formula; system; theory; remark; mean Bader charge of the Ge bonded to it (before the kick) [e]
initially clean Ge(100)-p(2×2) (asymmetric dimers) with 0.8 HCl/nm² added; recoil ejection of H from the surface, kick along the outward normal to the H atom, which has 1 H-Ge bond to the surface and lies 0.52 Å below the highest atom, 1.28 nm² cell at 0 K; r²SCAN; Bader's method divides the host's own bonds unreliably; 0.28